Simulation summary

DFT (r2SCAN) gives the InAlSb₂(112) surface (P4̄m2, No. 115) a surface energy per unit area of 0.53 J m-2. DFT (r2SCAN) gives the Bi₃In₅O₁₂(110) surface (Ia3̄d, No. 230) a surface energy per unit area of 0.88 J m-2. DFT (r2SCAN) predicts that the Hf₃C₂O(010) surface (Immm, No. 71) has a surface energy per unit area of 1.78 J m-2. DFT (r2SCAN) predicts that the (10-11) surface of α-Zr (P63/mmc) has a surface energy per unit area of 1.73 J m-2. When Zr (α (hcp), P63/mmc) is measured, the mean surface energy is 1.9 J/m². r²SCAN+rVV10 gives the RbHfSe₂(101̄0) surface (P3̄m1, No. 164) a surface energy per unit area of 0.47 J m-2. DFT (r2SCAN) predicts that the (10-12) surface of TiP-type ZrAs (P63/mmc) has a surface energy per unit area of 1.42 J m-2. DFT (r2SCAN) predicts that the La₂O₂Te(011̄1) surface (P3̄m1, No. 164) has a surface energy per unit area of 0.43 J m-2. r²SCAN+rVV10 gives the (01-18) surface of In3S (R-3m) a surface energy per unit area of 0.48 J m-2.